{"formula": "MoWMgO₇", "sg": "R3", "xc": "r²SCAN+U", "density [g/cm^3]": 3.60, "signed distance to the hull of all other phases (positive above) [meV/atom]": 57}